Calculated properties

LAK on r²SCAN geometries predicts that an H on metal at an O vacancy holding two H (charge 0) in amorphous In-Ga-Zn oxide (In:Ga:Zn = 2:1:3) (remark: such values missed their lab check, which had only other elements; a learned potential made the glass) has a mean magnitude of the ²H quadrupolar coupling constant C_Q over 14 sites of 0.061 MHz, a smallest absolute ²H quadrupole coupling constant C_Q among 14 sites of 0.034 MHz, a ²H nuclear quadrupole coupling constant C_Q (absolute value, maximum over 14 sites) of 0.092 MHz, a 1σ variation over 14 sites in the unsigned ²H NMR quadrupolar coupling C_Q of 0.016 MHz, a size of the quadrupole coupling C_Q of ²H, mean over the 4 sites where it's bonded to 2 In of 0.049 MHz and an average absolute quadrupolar coupling constant C_Q of H-2, 3 sites bonded to 1 In and 1 Zn of 0.056 MHz.

LDA predicts that (La, P)-codoped t-Hf0.5Zr0.5O2 (P42/nmc) with dopants on 9.38% and 9.38% of cation sites, respectively (no applied stress, one SQS realization with cell contents Hf13Zr13La3P3O64) (remark: the same calculation in r2SCAN+rVV10 missed its lab check; the tetragonal cell is distorted, and is tetragonal only on average) has an energy relative to the m-phase of -147.0 meV per formula unit.

r2SCAN predicts that a normal Si-Si bond with an extra F atom near the interface of SiO2 on the (001) face of Si0.5Ge0.5 strained to Si (within Si0.5Ge0.5, 1.6 Å from interface no. 1) (remark: one site in one model; a metastable level in HSE06; the passivant doesn't stay bonded at the defect; its depth differs with its charge; the same calculation in HSE06 missed its lab check) has a (+1/0) charge transition level above the VBM of Si0.5Ge0.5 of 0.25 eV.

LAK on r²SCAN geometries predicts that a Ga atom (neighbours O at 1.83, 1.84, 1.88 and 1.89 Å; nearest metal Zn at 2.89 Å; 4.05 Å from the defect) at an O vacancy holding one H (charge 0; as H on metal; the missing O was bonded to 1 In and 2 Ga; nearest metals Ga at 1.7 Å, In at 2.2 Å, Ga at 2.8 Å, Ga at 2.8 Å and Ga at 3.3 Å) in amorphous phase of In-Ga-Zn-O with 1:3:2 cation stoichiometry (remark: a learned potential made the glass; this form is never the stable one in HSE06) has an integrated s spin density within the atom's PAW sphere of 0.003 electrons, a p-projected spin density integrated over the atomic PAW sphere of 0.004 electrons and a local d spin magnetization in the PAW sphere of 0.001 electrons.

r²SCAN+rVV10 on rescaled PBEsol geometries predicts that the type-B ledge (close-packed, with a triangular microfacet as its riser) on the (111)-oriented surface of Ni (Fm-3m, No. 225) (non-reconstructed (331) vicinal slab, 1 ML step height, 5.0 Å terrace width) (remark: such dipoles came out smaller than the few measured ones) has a step dipole per period along the edge (positive values lower the work function) of 0.157 D.

PBEsol gives Ru at the Σ9 (111)/(-1-15)[1-10] asymmetric tilt grain boundary in fcc Cu (with 1.0 solute atoms per square nanometre) (remark: the same calculation in r2SCAN missed its lab check; a lower structure may exist) a min. E_seg, E(most stable segregation site) − E(most stable site in bulk Cu) of -0.15 eV.

rev-vdW-DF2 gives the band of the rock of CH3 bonded to two Ru (the lower in wavenumber of 2 such; one mode per cell) at the reacting site after the step AlMe3 → AlMe2* + Me* on bare Ru(0001) (1.0 nm² cell) (remark: such values missed their lab check in r2SCAN+rVV10; the product may have lower forms) a vibrational frequency in the harmonic approximation of 625 cm-1.

r²SCAN with HSE06 band edges gives Mo at the Ga position (MoGa) in luzonite-type Ga3AlAs4 (ordered alloy, chemical potentials referenced to the elemental phases) (remark: not checked against measurements) a defect formation energy E^f for a mid-gap Fermi level of 2.68 eV and a most stable charge state with the Fermi level at midgap of 1 e.

LAK on r²SCAN geometries gives an O atom (bonded to 2 In and 1 Zn; 2.79 Å from the defect) at an O vacancy holding one H (charge -1; as H on metal; the missing O was bonded to 3 In and 1 Ga; nearest metals Ga at 1.6 Å, In at 1.8 Å, In at 2.3 Å, In at 2.7 Å and In at 3.4 Å) in amorphous phase of In-Ga-Zn-O with 3:1:1 cation stoichiometry (remark: such values missed their lab check; a learned potential made the glass; metals trap two of the electrons, and in HSE06 such forms are almost never as stable as charge +1) a ¹⁷O NMR quadrupolar coupling parameter C_Q of 5.37 MHz.

PBEsol on r²SCAN geometries gives Co diffusion by exchange with a vacancy in Pd2Si (P-62m, No. 189) (substitutional on the Pd site, paired with V_Pd) (remark: not checked against measurements) a binding energy of the solute–vacancy pair (positive values mean binding) of 0.12 eV.

HSE06+D3(BJ)//r²SCAN+rVV10 predicts that a 6-atom Zn cluster on monolayer WS2 (lowest form found, unreacted with the surface) (remark: the same calculation in r2SCAN+rVV10 missed its lab check; a larger cell may hold a lower, longer shape) has a cluster binding energy per atom vs. separated adatoms on the surface (positive = bound) of 0.18 eV, an Eb/n relative to isolated gas-phase atoms (positive = bound) of 0.57 eV and an energy to split into supported clusters of 4 and 2 atoms of 0.89 eV.

r²SCAN+rVV10 gives the Ir(111)/Pca2_1-Hf0.5Zr0.5O2(111)/Ir(111) junction in short circuit (6 cation planes thick, ordered alloy, fcc Ir strained to fit the film, abrupt single-domain model, polarization counted from cubic fluorite, with 1/2 O removed and 1/2 N added for each outermost cation at its top interface, at the bottom electrode) (remark: this method missed its lab check; includes any change in the interface's bonding) an n-type Schottky barrier for P away from the electrode relative to P toward it of -0.19 eV and an effective charge-screening length l_eff of -0.028 Å.

r2SCAN gives Ag at the C position (AgC) in Ti3SiC2 (P6_3/mmc, No. 194) (remark: not checked against measurements) an Ag impurity formation energy, referenced to bulk Ag and diamond of 6.62 eV.

r2SCAN predicts that the Cl_O defect in amorphous In2O3 (remark: a learned potential made the glass; not checked against measurements; the sites that gave a value needn't be typical; some of the neutral vacancies are shallow in r2SCAN, and may ionise in a larger cell) has a standard deviation over sites of the Fermi level, counted upwards from the conduction band minimum, at which the ion takes two electrons and parts into a neutral O vacancy and a distant ion (charge +1) of 0.11 eV.

HISS gives a Si vacancy paired with P at the Ge position (VSi–PGe) in zinc-blende SiGe (ordered compound, not a random alloy, M_tot(q = +1) = 0 μB, M_tot(q = 0) = 1 μB) (remark: this method missed its lab check) a (+1/0) charge transition level above the VBM of 0.24 eV and a (+1/0) charge transition level below the CBM of 1.11 eV.

RPBE//rev-vdW-DF2 predicts that Al(CH3)2Cl2 adsorbed on the Al/Ru-terminated RuAl(110) surface (remark: the same calculation in rev-vdW-DF2 missed its lab check; a bond is so stretched that an adsorbate may be little more than its pieces; some starts fell apart, so it may be short-lived) has a ΔEf [Al(s), CH4(g), HCl(g), H2(g) reference] of -1.12 eV.

PBE0-D3(BJ)//ωB97X-D3(BJ) predicts that the vapor-phase conversion of RuCl4 and SiH2Cl2 into RuHCl3 and SiHCl3 by exchange of ligands (remark: not checked against measurements; a ground state's spin is unsure) has a reaction enthalpy ΔHr (298 K) of -74.0 kJ/mol.

harmonic transition-state theory on r²SCAN+rVV10//rev-vdW-DF2 predicts that the surface reaction CHCCCHCHO(ads) + O(ads) → CHCCCHCO(ads) + OH(ads) on Ir(100) (remark: the same calculation in rev-vdW-DF2 missed its lab check on barriers) has a lg(kf/s⁻¹) at 200 °C, site-normalised, unit coverages of 2.4, a lg(kf/s⁻¹) at 300 °C, site-normalised, unit coverages of 4.2 and a lg(kf/s⁻¹) at 400 °C, site-normalised, unit coverages of 5.6.

ωB97M-V/SMD//B3LYP-D4 gives TS1 for H3O⁺ acid hydrolysis of the Si-O bond in SiH(GeH3)2-OH, a SiGe cluster model, in water (3 further explicit waters, etchant at 1 mol/L, associative path; at this point: Si-O forms and H transfer) a Si-O Wiberg bond order (bond to the leaving group) of 0.52, a central Si atomic charge (IAO) of 0.68 e, a charge of the departing O atom in the intrinsic atomic orbital basis of -0.75 e and a WBI of the forming Si–O bond of 0.18.

rev-vdW-DF2 predicts that the band of the Al-N stretch of NH3 bonded to Al (mixed with the motion of the slab's own bonds; wag of NH2 bonded to Al; 5 modes per cell) on AlN(0001) with three NH2 and one NH3 per four surface Al atoms (one adsorbate on each) (1.0 nm² supercell) (remark: the slab has an unscreened polarization field) has a ⟨d⟩ of the stretching bonds of 1.943 Å.

HSE06 predicts that a Ge vacancy near the interface of GeO2 on Ge(001) (7.9 Å into the Ge from interface 1, at a site bonded to 4 Ge) (remark: one site in one model; one charge is only metastable; not converged with the cell's size; this method missed its lab check) has a vertical CTL (+1 → 0) referenced to the Ge VBM of -0.19 eV, a Franck-Condon shift in the final state of the +1 → 0 charge transition of 0.17 eV and a mass-weighted atomic displacement on charge capture or emission, ΔQ (+1/0) of 4.7 amu^½ Å.

PBE0-D3(BJ)/SMD//B3LYP-D4 gives the aqueous cleavage of the Ge-Ge bond of Ge(OH)F2-GeH3 (a cluster model of germanium) by water (3 further explicit waters, in pure water, associative path) (remark: this method missed its lab check; ωB97M-V's barriers for Ge and SiGe are far above those from measured etch rates) an activation free energy at 25 °C (largest rise from the reactants or any earlier minimum) of 170.0 kJ/mol and a base-10 logarithm of the per-bond Eyring rate (s⁻¹) in neat water at 25 °C of -17.0.

r2SCAN predicts that Cd at the In position (CdIn) in InAl3P4 (P-43m, No. 215) (alloy with ordered site occupancies) has a cadmium Bader net charge at a total defect charge of 0 of 0.59 e and a cadmium Bader net charge at a total defect charge of -1 of 0.59 e.

LAK on r²SCAN geometries gives an In atom (bonded to 5 O at 2.04 to 2.36 Å) in a-InGaO (In:Ga = 1:1) (melt-quench model no. 6, without defects) (remark: such values missed their lab check, which had only other elements; a learned potential made the glass; the sign means little, as η is near 1) a ¹¹⁵In NMR quadrupolar coupling parameter C_Q of 257 MHz.